Computed values

ordered Hf0.5Zr0.5N (Pmmn, no. 59), (100) slab, 14.1 Å slab | r2SCAN+D3(BJ) | specific surface energy: 3.04 J/m²
Zr2TiO6 (P42/mnm), (100) surface, 4.8 Å film | PET-MAD-S 1.6+D3(BJ) (machine-learned potential) | specific surface energy: 1.31 J/m²
Fr2RbNbTe4 (I-42m, no. 121), (100) slab, 9.2 Å slab | PET-MAD-S 1.6 (machine-learned potential) (remark: doubtful: the cells may differ in a second way, such as a distortion that only some of them made, so their differences needn't come from the stated change) | specific surface energy: 0.14 J/m²
trimanganese silicide (Pmmn, no. 59), (100) slab, 10.2 Å slab | r2SCAN meta-GGA (remark: doubtful: it includes the strain energy of another functional's geometry) | specific surface energy: 2.22 J/m²
Pt2AuZn6 (C2/m, no. 12), (010) slab, 7.6 Å slab | HSE06 hybrid DFT (remark: doubtful: it includes the strain energy of another functional's geometry) | specific surface energy: 1.26 J/m²
IrRh4Al5 (P4/mmm, no. 123), (101) slab, 11.7 Å slab | HSE06 hybrid DFT (remark: doubtful: it includes the strain energy of another functional's geometry) | specific surface energy: 2.80 J/m²
Ti6RhCu (I4/mmm), (100) surface, 10.6 Å film | r2SCAN+SOC (remark: doubtful: it includes the strain energy of another functional's geometry) | specific surface energy: 1.98 J/m²
Mg2CdN2 (I4/mmm, no. 139), (110) slab, 6.6 Å slab | r2SCAN meta-GGA | specific surface energy: 0.64 J/m²
Cu5Al (P-62m, no. 189), (10-10) slab, 3.8 Å slab | EAM (force field) | specific surface energy: 1.55 J/m²
fcc ruthenium, (110) slab, 4.0 Å slab | AM05 (remark: doubtful: it includes the strain energy of another functional's geometry) | specific surface energy: 3.31 J/m²
MgTi4InN2 (P-6m2, no. 187), (11-20) slab, 7.6 Å slab | HSE06 hybrid DFT (remark: doubtful: it includes the strain energy of another functional's geometry) | specific surface energy: 1.93 J/m²
mercury selenide (Pmmn, no. 59), (100) slab, 8.7 Å slab | GGA-PBEsol | specific surface energy: 0.19 J/m²